DFT results

r²SCAN predicts that an In atom (bonded to 6 O at 2.10 to 2.65 Å) in amorphous InGaZnO4 of low density (4.75 g/cm³) (defect-free, quenched sample 2) (remark: such values missed their lab check, which had only other elements; a learned potential made the glass) has a quadrupole coupling C_Q of ¹¹⁵In of 301 MHz and a field-gradient asymmetry η of 0.46.